Simulation summary

Q: What does r²SCAN-D4//ωB97X-D3(BJ) give for the gas-phase ion-pair formation e⁻ + SiMe2(NH2) → SiMe2⁺ + NH2⁻ + e⁻ (remark: not checked against measurements)?
A: The thermochemical threshold energy at 0 K is 10.53 eV.

Q: What does ωB97M-V//ωB97X-D3(BJ) give for the gas-phase dissociation Hf(MeCp)Me(OMe)⁻ → Hf(MeCp)Me + OCH3⁻ (remark: not checked against measurements; spin-contaminated; more diffuse functions might bind the anion more)?
A: The dissociation energy at 0 K is 3.81 eV.

Q: What does scalar-relativistic PBE0 give for an isolated neutral Ne–Zn atom pair (lowest-energy electronic solution found, vs. two non-interacting atoms) (remark: not checked against measurements)?
A: The interaction energy (1 Å apart) is 47.94 eV, the interaction energy (1.1 Å apart) is 29.34 eV, the interaction energy (1.2 Å apart) is 18.25 eV, the interaction energy (1.3 Å apart) is 11.61 eV, the interaction energy (1.4 Å apart) is 7.591 eV and the interaction energy (1.5 Å apart) is 5.106 eV.

Task: estimate the HSE06 ΔSCF on r²SCAN geometries result for N on Si's site in zinc-blende SiGe [F-43m] (an ordered alloy, charge -1, atom: Ge with 1 N at 1.95 Å and 3 Si at 2.39 to 2.47 Å, 1.9 Å from the defect) (remark: such values missed their lab check; metastable, as the same atoms form a lower defect; one k-point can split like atoms by about 0.3 eV).
Answer: core-level Ge 2p binding-energy shift (relative to the perfect crystal) 0.25 eV

Task: estimate the DFT (PBEsol) result for the [1-10] symmetric tilt grain boundary with (112) boundary plane in C11b WSi₂ (remark: not checked against measurements).
Answer: grain boundary energy 1.726 J/m²

Q: What does r²SCAN+rVV10 give for the reaction [C5H9O2]* + HfCl4 → Cl* + [C5H9O2]HfCl3 at a full inhibitor layer of pivalic acid (bound by tBuCOOH + NH2* → C5H9O2* + NH3; 3.4 per nm²), less one molecule per cell, on amorphous Si3N4 with 4.3 NH2 and 4.3 NH per nm² (1.16 nm² cell) (remark: an unconfirmed saddle; one patch of a glass that a learned potential made; the slab has a lower form)?
A: The Bader charge of the reacting Si atom at the transition state is 3.01 e, the Bader charge of the reacting O atom at the transition state is -1.28 e, the Bader charge of the reacting Hf atom at the transition state is 2.54 e and the Bader charge of the reacting Cl atom at the transition state is -0.64 e.

Q: What does HSE06 ΔSCF on r²SCAN geometries give for a Zn atom (neighbours O at 1.88, 1.90 and 1.90 Å; nearest metal Zn at 2.83 Å; 2.55 Å from the defect) at an O vacancy (charge +2; the missing O was bonded to 3 In and 1 Zn; nearest metals In at 2.3 Å, Zn at 2.5 Å, In at 2.7 Å, In at 3.2 Å and In at 3.3 Å) in non-crystalline In-Zn oxide of metal composition In:Zn = 1:2 (remark: not checked against measurements; a learned potential made the glass; without the cell's charged background, about 0.2 eV higher per unit of positive charge)?
A: The core-level Zn 2p binding-energy shift (relative to its element's mean in the defect-free film) is 0.60 eV.

Task: estimate the r²SCAN with HSE06 band edges result for interstitial Au in 4H-SiC [P63mc] (remark: a lower state may be missing; spin-orbit coupling matters here, and is left out; less sure for a partly filled d or f shell; a charge may not be stable; an unsure finite-size correction; the host's gap may be too narrow; the guest may have taken a host atom's site).
Answer: transition level above valence band (+3/+2) 0.06 eV and transition level below conduction band (+3/+2) 3.07 eV

Q: What does HSE06 hybrid DFT give for N at the O position (N_O) in monoclinic ZrO₂ [P2₁/c] (charge 0, spin 1/2, on the O site with 3 Zr at a mean 2.09 Å, about C1 symmetry, nucleus: Zr with 6 O at 2.07 to 2.28 Å and 1 N at 2.12 Å, 2.12 Å from the atom with the most spin) (remark: this charge is never the stable one)?
A: The quadrupole coupling eQVzz/h of ⁹¹Zr is -22.3 MHz, the field-gradient asymmetry η is 0.55, the net spin on the atom (in its Voronoi cell) is 0.005 electrons, the net s spin on the atom (in its PAW sphere) is -0.002 electrons, the net d spin on the atom (in its PAW sphere) is -0.002 electrons and the net f spin on the atom (in its PAW sphere) is 0.001 electrons.

Q: What does LAK on r²SCAN geometries give for an O atom (bonded to 2 In, 1 Ga and 1 Zn at 1.92 to 2.36 Å) in InGaZnO₄ in a low-density amorphous state at 4.75 g/cm³ (quenched structure 3, no defects) (remark: such values missed their lab check; a learned potential made the glass)?
A: The quadrupole coupling C_Q of ¹⁷O is 3.17 MHz.

Q: What does r²SCAN on r²SCAN+rVV10 geometries give for an N atom (in C2H6N; bonded to 2 C, and to 2 W of the surface) of the adsorbed product of the step Ti(NMe2)4 → Ti(NMe2)3* + NMe2* on pristine W(110) (coverage 0.88 × 10¹⁴ cm⁻²) (remark: the product may have lower forms)?
A: The Bader charge of N (ground state) is -1.24 e, the Bader charge of N (with the core hole, counting its charge) is -1.21 e and the adsorbate's gain of Bader electrons with the core hole (which overstates the charge transfer) is 0.60.

Q: What does r²SCAN on r²SCAN+rVV10 geometries give for an O atom (bonded to C and Hf) of intact adsorbed Hf(OMe)4 on pristine Mo(110) (coverage 0.89 × 10¹⁴ cm⁻²) (remark: the hole is probably overscreened in this small cell)?
A: The Bader charge of O (with the core hole, counting its charge) is -0.72 e and the adsorbate's gain of Bader electrons with the core hole (which overstates the charge transfer) is 0.72.

Q: What does HSE06 on r²SCAN geometries give for an O atom (bonded to 2 Ga and 1 Zn; 3.14 Å from the defect) at an O vacancy holding two H (charge +2; as one H on metal and a hydroxyl; the missing O was bonded to 1 In and 2 Ga; nearest metals Ga at 1.6 Å, Ga at 2.0 Å, In at 2.6 Å, Ga at 3.2 Å and Ga at 3.3 Å) in amorphous phase of In-Ga-Zn-O with 1:4:1 cation stoichiometry (remark: such values missed their lab check; a learned potential made the glass)?
A: The quadrupole coupling C_Q of ¹⁷O is 4.73 MHz.

Q: What does r2SCAN meta-GGA give for Co diffusing by the vacancy mechanism in cubic TiN [Fm-3m] (occupying the N lattice site, associated with a missing N atom)?
A: The magnetic moment of Co (in the lowest state) is 0.0 μB, the relaxation volume (in the lowest state) is 7.9 Å³ and the shortest Co-Ti distance (in the lowest state) is 2.21 Å.

Q: What does DFT-LDA give for polar orthorhombic HfO₂ (space group 29) with cation-site Ba at 3.12% and compensating O vacancies on 1.56% of the O sublattice ((001) film, +1% epitaxial strain, one Hf₃₁BaO₆₃ SQS supercell) (remark: not checked against measurements)?
A: The lattice constant a is 5.254 Å, the lattice constant b is 5.028 Å and the lattice constant c is 4.990 Å.

Q: What does PBE0-D3(BJ)//ωB97X-D3(BJ) give for the gas-phase dissociative electron attachment e⁻ + GaF3(py) → GaF2(py)⁻ (as loosely held pieces) + F (py: pyridine) (remark: not checked against measurements)?
A: The thermochemical threshold energy at 0 K is 3.33 eV.

Q: What does r2SCAN meta-GGA give for a Zn atom (bonded to 4 O; 2.57 Å from the defect) at interstitial H (charge -1; as a hydroxyl; nearest metals In at 2.3 Å, Zn at 2.4 Å, Zn at 2.5 Å, Zn at 2.5 Å and Zn at 2.6 Å) in non-crystalline In-Zn oxide of metal composition In:Zn = 1:5 (remark: such values missed their lab check; a learned potential made the glass; metals trap two of the electrons, and in HSE06 such forms are almost never as stable as charge +1)?
A: The quadrupole coupling C_Q of ⁶⁷Zn is -20.6 MHz and the field-gradient asymmetry η is 0.32.

Task: estimate the ωB97M-V//r²SCAN+rVV10 result for the reaction Zn* + 2 F* + SiBr4(g) → Zn vacancy + ZnFBr(g) + SiFBr3(g) at a top Zn atom (originally bonded to 5 F) on ZnF₂(110) (surface area of 1.65 nm² per cell) (remark: r2SCAN+rVV10 missed its lab check on which materials etch).
Answer: overall reaction energy per atom removed 2.45 eV

Q: What does PBEsol on rescaled r²SCAN geometries give for a free-standing 1.21 nm thick (110) film of NiAl [Pm-3m] (6 atomic layers, with 8.6 O atoms/nm² adsorbed in an ordered layer on the top face, 300 K, current along [001]) (remark: not checked against measurements)?
A: The ballistic conductance per width (Fermi level shifted by -0.2 eV) is 12.6 G₀/nm, the ballistic conductance per width (Fermi level shifted by -0.1 eV) is 12.4 G₀/nm, the ballistic conductance per width (Fermi level shifted by +0.1 eV) is 12.0 G₀/nm and the ballistic conductance per width (Fermi level shifted by +0.2 eV) is 12.8 G₀/nm.

Q: What does ωB97X-D3(BJ) give for the gas-phase formation of SiH₂ClI and AlClI₂ from SiH₂Cl₂ and AlI₃ via ligand exchange?
A: The activation entropy at 298 K and 1 bar (from separated reactants, singlet path) is -171.7 J/(mol K) and the zero-point contribution to the activation enthalpy (from separated reactants, singlet path) is 2.5 kJ/mol.

Task: estimate the PBEsol ΔSCF on r²SCAN+rVV10 geometries result for a C atom (bonded to 3 H and N; C-N 1.40 Å; one of 2 alike) of intact adsorbed SiMe2(NMe2)2 on p(2×2)-O/Ir(111) (0.25 ML, fcc hollow) (coverage 0.98 × 10¹⁴ cm⁻²) (remark: not checked against measurements).
Answer: core-level C 1s binding-energy shift (relative to C bonded to 3 H and N in gaseous SiMe2(NMe2)2, after adding the adsorbate-free surface's work function) -0.50 eV

Task: estimate the detailed balance with unit sticking on RPBE//rev-vdW-DF2 result for the AlF₂I adsorbate on the Al/Co-terminated CoAl(110) facet (remark: the same calculation in rev-vdW-DF2 missed its lab check on binding energies; a pose with a barely broken bond is lower; some starts fell apart, so it may be short-lived).
Answer: log10 of the desorption rate constant in s⁻¹ (200 °C) 6.4, log10 of the desorption rate constant in s⁻¹ (300 °C) 8.4 and log10 of the desorption rate constant in s⁻¹ (400 °C) 9.7

Task: estimate the ωB97M-V//ωB97X-D3(BJ) result for the gas-phase dissociative ionization e⁻ + NbEtF4 → NbF4⁺ + C2H5 + 2 e⁻ (remark: not checked against measurements).
Answer: thermochemical threshold energy at 0 K 10.42 eV

Task: estimate the HSE06 on r²SCAN geometries result for a Ga atom (bonded to 4 O; 2.75 Å from the defect) at interstitial H (charge +1; as a hydroxyl; nearest metals Ga at 2.5 Å, In at 2.5 Å, In at 2.6 Å, Ga at 2.7 Å and In at 2.8 Å) in amorphous phase of In-Ga-Zn-O with 4:2:3 cation stoichiometry (remark: such values missed their lab check; a learned potential made the glass).
Answer: quadrupole coupling C_Q of ⁷¹Ga 12.3 MHz